Simulation summary

With LDA, we obtain for ZnSiO3 in C2/m, No. 12 (+3% axial strain in the [010] direction) a total energy per atom referenced to zero strain of 7.917 meV/atom and a uniaxial stress σ (positive in tension) of 8.989 GPa. Calculations on a free-standing 2D crystal of Ge2CO2 (ε_biax = -1.5% in plane) with PBE+D3 yield a total energy per atom referenced to zero strain of 4.900 meV/atom and an average in-plane stress σ_2D (+ tensile, − compressive) of -2.768 N/m.